Simulation summary

Calculations on B2 PdIn with DFT-PBE yield a calculated density of 10.17 g/cm3, a cohesive energy of 3.50 eV/atom and a density of states at the Fermi level of 0.40 per eV per atom.

Calculations on ErRh3B2 (space group P6/mmm) with DFT-PBE yield an E$_f$ of -0.72 eV/atom.

With r2SCAN+U, we obtain for KCrOF$_4$ (space group I4, #79) an E$_f$ of -2.55 eV/atom.

With DFT-r2SCAN, we obtain for BaIn$_2$Cl$_6$ (space group P$\bar{6}$c2, #188) a calculated density of 3.17 g/cm3, a formation energy ΔE$_{cp}$ relative to the most competing phases of 92 meV per atom and a cohesive energy of 3.36 eV/atom.

Calculations on Sc$_2$O$_2$(SO$_4$) (space group P$\bar{4}$, #81) with PBE0 yield a theoretical E$_g$ of 6.34 eV.

Calculations on AgAuS (space group Cmcm, #63) with HSEsol yield a V/N of 21.4 Å^3/atom.

Calculations on Bi4MnTe4 (space group R-3m) with r2SCAN+rVV10 yield a calculated density of 7.81 g/cm3, a formation energy ΔE$_{cp}$ relative to the most competing phases of 24 meV per atom, a cohesive energy of 2.89 eV/atom and a density of states at the Fermi level of 0.01 per eV per atom.

Calculations on ZrO$_2$ (space group P4$_2$/nmc, #137) with DFT-PBE yield a calculated density of 5.91 g/cm3, a formation energy ΔE$_{cp}$ relative to the most competing phases of 36 meV per atom and a cohesive energy of 7.53 eV/atom. In the lab, it shows a density of 6.1 g/cm³ (tetragonal, high-temperature form). In the lab, ZrO2 (phase not stated) shows a cohesive energy of 7.7 eV per atom (heat of atomization, solid oxide).